Computed values

Q: What does r2SCAN+rVV10 give for the etch step (*O)3Si(OH) + HF(g) → (*O)2SiF(OH) + *OH (HF breaking the Si-O back bond) on α-quartz SiO2(10-10) with 7.6 vicinal silanols per nm² (cell area 1.31 nm²)?
A: The E_HOMO − E_vac of the slab before reaction is -8.50 eV, the slab LUMO energy vs. vacuum before the reaction step is -2.06 eV and the change in outward dipole moment per cell from the initial surface to the transition state is -0.05 e Å.